Q: What does r2SCAN meta-GGA give for Ba2NiCu3Si2 (No. 156)?
A: The ħω_p is 3.92 eV, the √⟨v_F²⟩ is 5.56 ×10⁵ m/s, the electrical resistivity times electron MFP is 19.4 ×10⁻¹⁶ Ω m², the ω_p,min is 2.24 eV, the highest plasma frequency ω_p in any direction is 4.53 eV and the ρ_0λ along the best axis is 15.2 ×10⁻¹⁶ Ω m².

Q: What does r2SCAN meta-GGA give for Pt6InGa (No. 123)?
A: The ħω_p is 4.37 eV, the √⟨v_F²⟩ is 3.87 ×10⁵ m/s, the electrical resistivity times electron MFP is 10.7 ×10⁻¹⁶ Ω m², the ω_p,min is 4.20 eV, the highest plasma frequency ω_p in any direction is 4.45 eV and the ρ_0λ along the best axis is 10.4 ×10⁻¹⁶ Ω m².

Q: What does r2SCAN meta-GGA give for Sr10Si10O (Immm)?
A: The ħω_p is 1.65 eV, the √⟨v_F²⟩ is 3.15 ×10⁵ m/s, the electrical resistivity times electron MFP is 59.8 ×10⁻¹⁶ Ω m², the ω_p,min is 1.02 eV, the highest plasma frequency ω_p in any direction is 2.29 eV and the ρ_0λ along the best axis is 32.8 ×10⁻¹⁶ Ω m².

Task: estimate the r2SCAN meta-GGA result for Ca3Cu2In3 (C2/m).
Answer: ħω_p 4.65 eV, √⟨v_F²⟩ 6.42 ×10⁵ m/s, electrical resistivity times electron MFP 15.6 ×10⁻¹⁶ Ω m², ω_p,min 3.68 eV, highest plasma frequency ω_p in any direction 5.34 eV and ρ_0λ along the best axis 11.8 ×10⁻¹⁶ Ω m²

Task: estimate the r2SCAN meta-GGA result for CaCePt4 (F-43m).
Answer: ħω_p 3.55 eV, √⟨v_F²⟩ 3.00 ×10⁵ m/s and electrical resistivity times electron MFP 13.3 ×10⁻¹⁶ Ω m²

Q: What does r2SCAN meta-GGA give for Ti3Mn2Rh (P4/mmm)?
A: The ħω_p is 3.89 eV, the √⟨v_F²⟩ is 4.22 ×10⁵ m/s, the electrical resistivity times electron MFP is 15.2 ×10⁻¹⁶ Ω m², the ω_p,min is 3.19 eV, the highest plasma frequency ω_p in any direction is 4.20 eV and the ρ_0λ along the best axis is 12.7 ×10⁻¹⁶ Ω m².

Task: estimate the r2SCAN meta-GGA result for Mn5Sn7 (No. 107).
Answer: ħω_p 2.91 eV, √⟨v_F²⟩ 3.72 ×10⁵ m/s, electrical resistivity times electron MFP 23.7 ×10⁻¹⁶ Ω m², ω_p,min 2.50 eV, highest plasma frequency ω_p in any direction 3.60 eV and ρ_0λ along the best axis 17.2 ×10⁻¹⁶ Ω m²

Q: What does r2SCAN meta-GGA give for La2YCu2Ga2 (No. 166)?
A: The ħω_p is 3.34 eV, the √⟨v_F²⟩ is 4.05 ×10⁵ m/s, the electrical resistivity times electron MFP is 19.1 ×10⁻¹⁶ Ω m², the ω_p,min is 3.26 eV, the highest plasma frequency ω_p in any direction is 3.50 eV and the ρ_0λ along the best axis is 18.2 ×10⁻¹⁶ Ω m².

Task: estimate the r2SCAN meta-GGA result for Ba2IrZn (No. 38).
Answer: ħω_p 3.21 eV, √⟨v_F²⟩ 4.48 ×10⁵ m/s, electrical resistivity times electron MFP 22.7 ×10⁻¹⁶ Ω m², ω_p,min 1.99 eV, highest plasma frequency ω_p in any direction 4.30 eV and ρ_0λ along the best axis 13.6 ×10⁻¹⁶ Ω m²

Q: What does r2SCAN meta-GGA give for LaRuAl (No. 62)?
A: The ħω_p is 3.57 eV, the √⟨v_F²⟩ is 4.24 ×10⁵ m/s, the electrical resistivity times electron MFP is 17.5 ×10⁻¹⁶ Ω m², the ω_p,min is 2.99 eV, the highest plasma frequency ω_p in any direction is 4.04 eV and the ρ_0λ along the best axis is 12.2 ×10⁻¹⁶ Ω m².

Q: What does r2SCAN meta-GGA give for Sc4InGeN2 (No. 187)?
A: The ħω_p is 3.93 eV, the √⟨v_F²⟩ is 4.69 ×10⁵ m/s, the electrical resistivity times electron MFP is 15.9 ×10⁻¹⁶ Ω m², the ω_p,min is 1.18 eV, the highest plasma frequency ω_p in any direction is 4.74 eV and the ρ_0λ along the best axis is 11.1 ×10⁻¹⁶ Ω m².

Task: estimate the r2SCAN meta-GGA result for Sr2In3Ge (No. 25).
Answer: ħω_p 3.27 eV, √⟨v_F²⟩ 5.92 ×10⁵ m/s, electrical resistivity times electron MFP 28.6 ×10⁻¹⁶ Ω m², ω_p,min 2.77 eV, highest plasma frequency ω_p in any direction 3.56 eV and ρ_0λ along the best axis 25.1 ×10⁻¹⁶ Ω m²

Q: What does r2SCAN meta-GGA give for Pd3Cu13 (No. 38)?
A: The ħω_p is 6.48 eV, the √⟨v_F²⟩ is 8.23 ×10⁵ m/s, the electrical resistivity times electron MFP is 9.97 ×10⁻¹⁶ Ω m², the ω_p,min is 6.19 eV, the highest plasma frequency ω_p in any direction is 6.88 eV and the ρ_0λ along the best axis is 9.11 ×10⁻¹⁶ Ω m².

Q: What does r2SCAN meta-GGA give for Y3Rh9Sn3P2 (P-62m)?
A: The ħω_p is 3.20 eV, the √⟨v_F²⟩ is 3.94 ×10⁵ m/s, the electrical resistivity times electron MFP is 23.0 ×10⁻¹⁶ Ω m², the ω_p,min is 1.68 eV, the highest plasma frequency ω_p in any direction is 5.00 eV and the ρ_0λ along the best axis is 10.2 ×10⁻¹⁶ Ω m².

Q: What does r2SCAN meta-GGA give for V3W3B4 (Amm2)?
A: The ħω_p is 4.12 eV, the √⟨v_F²⟩ is 3.72 ×10⁵ m/s, the electrical resistivity times electron MFP is 12.2 ×10⁻¹⁶ Ω m², the ω_p,min is 3.47 eV, the highest plasma frequency ω_p in any direction is 4.42 eV and the ρ_0λ along the best axis is 11.2 ×10⁻¹⁶ Ω m².

Q: What does r2SCAN meta-GGA give for VMnP (No. 62)?
A: The ħω_p is 2.87 eV, the √⟨v_F²⟩ is 2.54 ×10⁵ m/s, the electrical resistivity times electron MFP is 16.1 ×10⁻¹⁶ Ω m², the ω_p,min is 2.78 eV, the highest plasma frequency ω_p in any direction is 3.03 eV and the ρ_0λ along the best axis is 14.0 ×10⁻¹⁶ Ω m².

Task: estimate the r2SCAN meta-GGA result for HfZrCoSi2 (No. 12).
Answer: ħω_p 1.49 eV, √⟨v_F²⟩ 2.06 ×10⁵ m/s, electrical resistivity times electron MFP 50.4 ×10⁻¹⁶ Ω m², ω_p,min 1.29 eV, highest plasma frequency ω_p in any direction 1.78 eV and ρ_0λ along the best axis 39.1 ×10⁻¹⁶ Ω m²

Task: estimate the r2SCAN meta-GGA result for ScRu2RhGa4 (No. 166).
Answer: ħω_p 4.67 eV, √⟨v_F²⟩ 6.77 ×10⁵ m/s, electrical resistivity times electron MFP 15.5 ×10⁻¹⁶ Ω m², ω_p,min 2.60 eV, highest plasma frequency ω_p in any direction 5.42 eV and ρ_0λ along the best axis 11.5 ×10⁻¹⁶ Ω m²

Task: estimate the r2SCAN meta-GGA result for Ag3Zn3In (No. 176).
Answer: ħω_p 7.10 eV, √⟨v_F²⟩ 11.2 ×10⁵ m/s, electrical resistivity times electron MFP 11.5 ×10⁻¹⁶ Ω m², ω_p,min 6.91 eV, highest plasma frequency ω_p in any direction 7.47 eV and ρ_0λ along the best axis 10.6 ×10⁻¹⁶ Ω m²

Task: estimate the r2SCAN meta-GGA result for RhZn2 (No. 63).
Answer: ħω_p 5.17 eV, √⟨v_F²⟩ 8.05 ×10⁵ m/s, electrical resistivity times electron MFP 15.2 ×10⁻¹⁶ Ω m², ω_p,min 4.17 eV, highest plasma frequency ω_p in any direction 6.61 eV and ρ_0λ along the best axis 9.62 ×10⁻¹⁶ Ω m²

Task: estimate the r2SCAN meta-GGA result for Nb5Ru10AlB4 (No. 83).
Answer: ħω_p 3.10 eV, √⟨v_F²⟩ 4.09 ×10⁵ m/s, electrical resistivity times electron MFP 22.6 ×10⁻¹⁶ Ω m², ω_p,min 1.84 eV, highest plasma frequency ω_p in any direction 4.70 eV and ρ_0λ along the best axis 10.6 ×10⁻¹⁶ Ω m²

Task: estimate the r2SCAN meta-GGA result for CaY2Ga2 (No. 127).
Answer: ħω_p 2.52 eV, √⟨v_F²⟩ 3.28 ×10⁵ m/s, electrical resistivity times electron MFP 26.7 ×10⁻¹⁶ Ω m², ω_p,min 1.63 eV, highest plasma frequency ω_p in any direction 3.70 eV and ρ_0λ along the best axis 13.3 ×10⁻¹⁶ Ω m²

Task: estimate the r2SCAN meta-GGA result for La2ScPd4Sn3 (No. 115).
Answer: ħω_p 2.99 eV, √⟨v_F²⟩ 3.10 ×10⁵ m/s, electrical resistivity times electron MFP 20.9 ×10⁻¹⁶ Ω m², ω_p,min 1.88 eV, highest plasma frequency ω_p in any direction 3.42 eV and ρ_0λ along the best axis 16.3 ×10⁻¹⁶ Ω m²

Q: What does r2SCAN meta-GGA give for Sc6Ge2AsSe3 (No. 12)?
A: The ħω_p is 3.18 eV, the √⟨v_F²⟩ is 6.34 ×10⁵ m/s, the electrical resistivity times electron MFP is 31.8 ×10⁻¹⁶ Ω m², the ω_p,min is 2.79 eV, the highest plasma frequency ω_p in any direction is 3.45 eV and the ρ_0λ along the best axis is 27.8 ×10⁻¹⁶ Ω m².